Simulation summary

According to r2SCAN on HSE06 geometries, C on Al's site next to Ca on Al's site in alpha-Al2O3 (R-3c) (charge -1, spin 1/2, about C1 symmetry, nucleus: Ca with 6 O at 2.06 to 2.37 Å, part of the defect, 3.18 Å from the atom with the most spin) (remark: the isotropic part lacks core polarization) has a ⁴³Ca Fermi-contact hyperfine constant of -1.61 MHz and an anisotropic ⁴³Ca hyperfine constant b (A∥ = a + 2b) of -0.35 MHz.
According to PBEsol on HSE06 geometries, Ca on Ga's site next to Fe on Ga's site in β-Ga2O3 (C2/m) (charge +1, spin 3/2, on the Ga site with 6 O at a mean 2.00 Å and the Ga site with 6 O at a mean 2.00 Å, about C1 symmetry, nucleus: Ca with 6 O at 2.14 to 2.35 Å, part of the defect, 3.13 Å from the atom with the most spin) (remark: the ground state is unsure; the isotropic part lacks core polarization) has a ⁴³Ca Fermi-contact hyperfine constant of -2.13 MHz and an anisotropic ⁴³Ca hyperfine constant b (A∥ = a + 2b) of -0.73 MHz.